HfF<sub>4</sub>(100) with one added HfF<sub>4</sub> unit, reaction Hf* + 4 F* + HBr(g) → HfF3Br(g) + HF(g) at the added Hf atom (originally bonded to 6 F), 1.52 nm² supercell
functional: rev-vdW-DF2//r2SCAN+rVV10
remark: r2SCAN+rVV10 missed its lab check on which materials etch
ΔE<sub>rxn</sub> per atom removed (overall reaction): 1.60 eV